Q: What does r²SCAN give for a Ga atom (bonded to 4 O; 3.54 Å from the defect) at interstitial H (charge -1; as a hydroxyl; nearest metals Ga at 2.2 Å, Ga at 2.3 Å, Ga at 2.6 Å, Zn at 2.7 Å and Ga at 2.8 Å) in amorphous InGaZnO4 (cooled at 270 K/ps) (remark: not checked against measurements; a learned potential made the glass; metals trap two of the electrons, and in HSE06 such forms are almost never as stable as charge +1; includes a lasting rearrangement of the glass; without the cell's charged background, about 0.2 eV higher per unit of positive charge; with the core hole its sign may differ)?
A: The initial-state chemical shift of the Ga 1s binding energy from its mean in the defect-free film is 0.10 eV and the Ga 1s binding energy shift in the initial-state approximation, relative to the same atom without the defect is 0.24 eV.